DFT results

At the ωB97X-D3(BJ) level, the gas-phase insertion pathway from MoI₄ + SiF₂ to Mo(SiF₂I)I₃ shows a d(Mo–I) of the broken bond in the product of 4.01 Å, a MBO of the broken Mo–I bond in the product of 0.08, a product Mo-Si bond length (bond formed by the reaction) of 2.42 Å, a Mayer bond order of the new Mo-Si bond in the product of 1.00, a product Si-I bond length (bond formed by the reaction) of 2.41 Å and a Mayer bond order of the new Si-I bond in the product of 1.14.